Calculated properties

Compound	Case	Functional	Hirshfeld charge on the Mg atom [e]	Hirshfeld charge on the cyclopentadienyl ligand [e]	Hirshfeld charge on the tert-butylamido ligand [e]
gaseous MgCp(NHtBu)	name: (tert-butylamido)(cyclopentadienyl)magnesium	ωB97X-D3(BJ)	0.54	-0.22	-0.32